Calculated properties

## VWCr2 (Fm-3m), neutral Cr vacancy, 32-atom cell, from the pure elements
DFT-PBEsol results
formation energy: 3.09 eV

## Ge3Si2 (I41/amd), neutral vacant Ge site (Va_Ge) (next to 4 Ge), in the silicon-rich limit, using a cell of 30 atoms
DFT-PBEsol results
formation energy: 2.65 eV